Simulation summary

According to EAM (force field), PtNi2 (P2/m) (+1.5% biaxial strain in the (001) plane) has a strain-induced change in total energy of 5.225 meV per atom and an average in-plane stress (tensile positive) of 4.538 GPa.